First-principles data

## initially bare Al(110), after adsorbing 4.4 Br per nm², 0.90 nm² cell
rev-vdW-DF2//r²SCAN+rVV10 results
remark: r2SCAN+rVV10 missed its lab check on level shifts
work function: 5.07 eV
change in work function from the unmodified surface: 0.81 eV